First-principles data

monoclinic NiRuF$_{5}$ (C2/c) / r²SCAN+U shifted to the HSE06 gap / calculated onset–gap separation (E$_{onset}$ − E$_{gap}$) 0.83 eV / absorption threshold for vertical transitions at α = 10 μm⁻¹ 5.19 eV / coefficient of direct absorption for 589 nm light 0.00 per μm / limiting efficiency of a 0.5-micrometre-thick solar cell based on the direct absorption spectrum 2.6 %
orthorhombic MgZr$_{3}$NiIr$_{2}$Al$_{2}$ (Amm2) / r²SCAN / electron occupation of the 3p subshell per aluminum atom 2.4 / centre of gravity of the occupied Al 3p states with respect to the Fermi energy -3.10 eV